| Formula | Case | Method | Remark | Energy at the top of the reaction barrier, taking the isolated uncharged passivated site plus H₂ in vacuum as zero [eV] |
|---|---|---|---|---|
| a Si dangling bond (backed by three C) near the interface of SiO2 on the polar faces of 4H-SiC | 0.8 Å into the 4H-SiC from interface 1, the Si face, (0001), of 4H-SiC against SiO2, total charge 0, reaction: Si-H + H′2 → Si-H′ + HH′ | r2SCAN+rVV10 | one path at one site in one model; an end point may not be fully relaxed; the same calculation in HSE06 missed its lab check | 2.64 |